Calculated properties

Calculations on orthorhombic SnSrSSe (space group Pmm2) with GGA-PBEsol yield a volume of 27 Å^3/atom.
With r²SCAN, we obtain for rhombohedral RuNaF₆ (space group R-3) (+0.5% equibiaxial strain in (0001)) a volume of 15 Å^3/atom.